compound & case & theory & remark & C 1s binding energy (referenced to the Fermi level, calibrated to one measured line) [eV] \\
\hline
H_fcc/Ru(0001) at θ_H = 1 & C atom (in a molecule with no bond to the surface; bonded to 2 H and 2 C; one of 2 alike) of intact adsorbed Ru(EtCp)2, surface coverage 0.99 nm⁻² & RPBE ΔSCF on r²SCAN+rVV10 geometries & its lab check passed, but had no case like this & 284.50 \\